Simulation summary

Task: estimate the r²SCAN result for F substituting for O (site 1 of 2) in Ir2CuO6 in P42/mnm (1 in 24).
Answer: lattice constant a 4.474 Å, lattice constant c 9.359 Å, mean distance from the doped site to its 3 nearest neighbours 2.076 Å and change in volume per atom 0.664 %

Q: What does r²SCAN give for Sb substituting for Se in Cd2SeTe in Pmc21 (1 in 8)?
A: The substitution energy is 2.24 eV.